DFT results

According to DFT-r2SCAN, Cl at the symmetric Σ17 [001] tilt grain boundary with (530) boundary plane in bcc Mo (area per solute atom of 0.87 nm²) (remark: not checked against measurements) has a solute segregation energy at the as-cleaved fracture surface, no redistribution to more stable sites, relative to a substitutional site in bulk Mo (negative means attraction to the surface) of -6.13 eV.